Simulation summary

monoclinic AuKCl2(100) surface (C2/m, #12), film 16.3 angstroms in thickness by DFT-LDA => E_vac − E_VBM 6.65 eV
CaGe3, (101) thin film, thickness ≈ 13 Å by GGA-PBEsol => lattice parameter along the a axis 7.602 Å, unit cell dimension b 13.47 Å, mean NN distance 2.697 Å, geometric thickness (center to center of the outermost atoms) 11.68 Å
tetragonal Mn5MgO8 (I-4m2, #119), Mo_Mn (site 1 of 2), 1 of 10 replaced by DFT-LDA (remark: not the ground state; doubtful: it includes the strain energy of another functional's geometry) => substitution energy E_sub 1.37 eV
Ag2RbCl3, (010) thin film, around 8 Å in thickness, indices relative to the ordered structure's axes, outermost Ag exchanged for Na by HSE => E_vac − E_CBM 2.01 eV